Simulation summary

SiBr₂I* → SiBr₂* + I* on the Si-terminated tetragonal WSi₂(112) surface
functional: r²SCAN+rVV10//rev-vdW-DF2
remark: not checked against measurements
reaction energy for separately adsorbed reactants and products: -0.60 eV